Calculated properties

NiFeTe3 (P-6c2) was studied in r²SCAN, where its field gradient Vzz (Ni) equals -1.33 ×10²¹ V/m², its field gradient's asymmetry (Ni) equals 0.10, its quadrupole coupling size (Ni) equals 5.22 MHz, its highest NQR line (Ni) equals 2.61 MHz, its field gradient Vzz (Fe) equals 2.43 ×10²¹ V/m² and its field gradient's asymmetry (Fe) equals 0.87.
Mn2MgCsI8 (R-3, rhombohedral) was studied in r²SCAN+U+rVV10, where its field gradient Vzz (Cs) equals 0.78 ×10²¹ V/m², its field gradient's asymmetry (Cs) equals 0.00, its quadrupole coupling size (Cs) equals 0.065 MHz, its highest NQR line (Cs) equals 0.014 MHz, its field gradient Vzz (Mg) equals -0.05 ×10²¹ V/m² and its field gradient's asymmetry (Mg) equals 0.00.
NiY7S5 (Cmcm, orthorhombic) was studied in r²SCAN, where its field gradient Vzz (Ni) equals -4.95 ×10²¹ V/m², its field gradient's asymmetry (Ni) equals 0.93, its quadrupole coupling size (Ni) equals 19.4 MHz and its highest NQR line (Ni) equals 11.0 MHz.
Within r²SCAN, Rh3Cr (Pmmn, orthorhombic) is found to have a field gradient Vzz (Cr) of 0.21 ×10²¹ V/m², a field gradient's asymmetry (Cr) of 0.73, a quadrupole coupling size (Cr) of 0.759 MHz and a highest NQR line (Cr) of 0.412 MHz.
RhCrLi4O6 (P1, triclinic) was studied in r²SCAN+U, where its field gradient Vzz (Cr) equals -6.63 ×10²¹ V/m², its field gradient's asymmetry (Cr) equals 0.09, its quadrupole coupling size (Cr) equals 24.1 MHz, its highest NQR line (Cr) equals 12.0 MHz, its field gradient Vzz (Rh) equals -15.6 ×10²¹ V/m² and its field gradient's asymmetry (Rh) equals 0.10.
Within r²SCAN, Pd3TiSr2Sb4 (P-4m2, tetragonal) is found to have a field gradient Vzz (Sr) of 1.35 ×10²¹ V/m², a field gradient's asymmetry (Sr) of 0.48, a quadrupole coupling size (Sr) of 9.96 MHz, a highest NQR line (Sr) of 1.63 MHz, a field gradient Vzz (Ti) of 0.22 ×10²¹ V/m² and a field gradient's asymmetry (Ti) of 0.00.
CuMg31O32 (P4/mmm) was studied in r²SCAN+U, where its field gradient Vzz (Cu) equals 27.1 ×10²¹ V/m², its field gradient's asymmetry (Cu) equals 0.00, its quadrupole coupling size (Cu) equals 144 MHz and its highest NQR line (Cu) equals 72.0 MHz.
Sc3YO6 (Ia-3, cubic) was studied in r²SCAN, where its field gradient Vzz (O) equals -1.97 ×10²¹ V/m², its field gradient's asymmetry (O) equals 0.61, its quadrupole coupling size (O) equals 1.22 MHz and its highest NQR line (O) equals 0.344 MHz.
Ga4In2Ca3 (C2/m, monoclinic) was studied in r²SCAN, where its field gradient Vzz (In) equals 9.25 ×10²¹ V/m², its field gradient's asymmetry (In) equals 0.38, its quadrupole coupling size (In) equals 173 MHz and its highest NQR line (In) equals 28.4 MHz.
CuCaGe2O6 (C2/c, monoclinic) was studied in r²SCAN, where its field gradient Vzz (Ca) equals -3.35 ×10²¹ V/m², its field gradient's asymmetry (Ca) equals 0.95, its quadrupole coupling size (Ca) equals 3.31 MHz, its highest NQR line (Ca) equals 0.640 MHz, its field gradient Vzz (Cu) equals 22.4 ×10²¹ V/m² and its field gradient's asymmetry (Cu) equals 0.06.
Within r²SCAN+U, UCs2Br6 (Fm-3m, cubic) is found to have a field gradient Vzz (Cs) of 0.15 ×10²¹ V/m², a field gradient's asymmetry (Cs) of 0.00, a quadrupole coupling size (Cs) of 0.012 MHz, a highest NQR line (Cs) of 0.003 MHz, a field gradient Vzz (Br) of 5.67 ×10²¹ V/m² and a field gradient's asymmetry (Br) of 0.04.
Within r²SCAN, Cu4Ni2Sr (I4/mmm, tetragonal) is found to have a field gradient Vzz (Sr) of -1.06 ×10²¹ V/m², a field gradient's asymmetry (Sr) of 0.00, a quadrupole coupling size (Sr) of 7.85 MHz, a highest NQR line (Sr) of 1.31 MHz, a field gradient Vzz (Ni) of 0.01 ×10²¹ V/m² and a field gradient Vzz (Cu) of 4.81 ×10²¹ V/m².
Within r²SCAN, ScLaTeO6 (P-31c, trigonal) is found to have a field gradient Vzz (La) of -5.44 ×10²¹ V/m², a field gradient's asymmetry (La) of 0.00, a quadrupole coupling size (La) of 27.1 MHz, a highest NQR line (La) of 5.81 MHz, a field gradient Vzz (Sc) of 2.67 ×10²¹ V/m² and a field gradient's asymmetry (Sc) of 0.00.
Within r²SCAN, PbBa3O4 (C2/m, monoclinic) is found to have a field gradient Vzz (Pb) of -38.0 ×10²¹ V/m² and a field gradient's asymmetry (Pb) of 0.98.
Within r²SCAN, HfNiRu2B (P4/mmm) is found to have a field gradient Vzz (Hf) of -7.98 ×10²¹ V/m², a field gradient's asymmetry (Hf) of 0.00, a quadrupole coupling size (Hf) of 650 MHz, a highest NQR line (Hf) of 139 MHz, a field gradient Vzz (Ni) of 1.85 ×10²¹ V/m² and a field gradient's asymmetry (Ni) of 0.00.
FrHS2O7 (P-1, triclinic) was studied in r²SCAN, where its field gradient Vzz (Fr) equals -7.73 ×10²¹ V/m², its field gradient's asymmetry (Fr) equals 0.86, its field gradient Vzz (H) equals 2.34 ×10²¹ V/m², its field gradient's asymmetry (H) equals 0.15, its quadrupole coupling size (H) equals 0.162 MHz and its highest NQR line (H) equals 0.127 MHz.